DFT results

Within r²SCAN, phosphorus-doped 4H-SiC (P6_3mc) containing 3.0×10²¹ cm⁻³ of substitutional P_Si (6.25% of that sublattice) (periodic array of neutral dopants, site beside 4 C (quasi-cubic), at the undoped r2SCAN lattice, a competing form, moved to the site beside 4 C (hexagonal), site symmetry 3m) (remark: not checked against measurements) is found to have a total energy relative to the favored structure with 3m site symmetry of 0.06 eV, an avg. NN bond length at the P atom of 1.840 Å, a smallest interatomic separation between P and its nearest neighbors (NN) of 1.836 Å, a largest distance from P to a nearest neighbor of 1.841 Å and a P off-center displacement of 0.01 Å.
ZnO (P63mc) at a doping level of 1.2×10²¹ cm⁻³ (2.78% substitution of O by H) (periodic array of neutral dopants, at the undoped r2SCAN lattice, a competing form, site symmetry m) was studied in r²SCAN (remark: not checked against measurements), where its total energy relative to the favored structure with 3m site symmetry equals 0.00 eV, its avg. NN bond length at the H atom equals 2.034 Å, its smallest interatomic separation between H and its nearest neighbors (NN) equals 1.936 Å, its largest distance from H to a nearest neighbor equals 2.297 Å and its H off-center displacement equals 0.11 Å.
Within r²SCAN, germanium-doped 4H-SiC (P6_3mc) containing 3.0×10²¹ cm⁻³ of substitutional Ge_Si (6.25% of that sublattice) (periodic array of neutral dopants, site beside 4 C (hexagonal), at the undoped r2SCAN lattice, a competing form, moved to the site beside 4 C (quasi-cubic), site symmetry 3m) (remark: not checked against measurements) is found to have a total energy relative to the favored structure with 3m site symmetry of 0.03 eV, an avg. NN bond length at the Ge atom of 1.946 Å, a smallest interatomic separation between Ge and its nearest neighbors (NN) of 1.942 Å, a largest distance from Ge to a nearest neighbor of 1.956 Å and a Ge off-center displacement of 0.01 Å.
ZnO (P63mc) at a doping level of 1.2×10²¹ cm⁻³ (2.78% substitution of Zn by Ta) (periodic array of neutral dopants, at the undoped r2SCAN lattice, lowest competing form, site symmetry m) was studied in r²SCAN (remark: not checked against measurements), where its total energy relative to the favored structure with 3m site symmetry equals 0.54 eV, its avg. NN bond length at the Ta atom equals 1.938 Å, its smallest interatomic separation between Ta and its nearest neighbors (NN) equals 1.931 Å, its largest distance from Ta to a nearest neighbor equals 1.946 Å, its Ta off-center displacement equals 0.05 Å and its spin magnetic moment per dopant atom equals 0.94 Bohr magnetons.